Within GFN1-xTB (tight binding), GaAlIn4N6 (Pm) (uniaxial strain ε = +2% along [100]) is found to have an average volume per atom of 16 Å³ per atom.
Within DFT (PBEsol), Al2InScO6 (P-3m1) is found to have a lowest optical phonon frequency at Γ (imaginary shown as negative) of 110.0 cm-1, a relative permittivity εr (electronic contribution, averaged over directions) of 4.027, a mean long-wavelength refractive index of 2.007 and a birefringence Δn (ne − no) of -0.068.
Within hybrid DFT (HSE06), Nb2Mg2S7 (C2/m) is found to have an average volume per atom of 25 Å³ per atom.
Within MGGAC, InAg2KCl6 (R-3) is found to have a conduction-band effective mass of 0.66 m₀.
Within hybrid DFT (HSE06), Rh3Sn (I4/mmm) (-3% biaxial strain in the (100) plane) is found to have a lowest optical phonon frequency at Γ (imaginary shown as negative) of -36.46 cm-1.
LuLa4 (R-3m) (P = 2 GPa) was studied in DFT (PBEsol) (remark: without LO-TO splitting), where its highest-frequency Γ mode without LO–TO splitting equals 96 cm-1.
Within HISS, IrIn2 (C2/m) is found to have a theoretical energy gap of 0.0 eV.
Within vdW-DF3-opt2, Zn4HgCdS2Te4 (C222) is found to have a formation energy from the elements of -0.4 eV/atom.